Calculated properties

r2SCAN+rVV10 run on clean silicon (001) 2×1 surface under an equibiaxial in-plane strain of +1.5%, neutral N atom on Si's site, 2.44 nm² cell (remark: includes a rearrangement of the surface) finished: mean length of the N atom's bonds to the host (in the top atomic layer) = 1.82 Å, mean length of the N atom's bonds to the host (in the third atomic layer (between the dimer rows)) = 1.84 Å, mean length of the N atom's bonds to the host (in the third atomic layer (under a dimer row)) = 1.96 Å, mean length of the N atom's bonds to the host (in the fourth atomic layer (between the dimer rows)) = 1.85 Å, mean length of the N atom's bonds to the host (in the fourth atomic layer (under a dimer row)) = 1.83 Å, mean length of the N atom's bonds to the host (in the sixth atomic layer) = 2.03 Å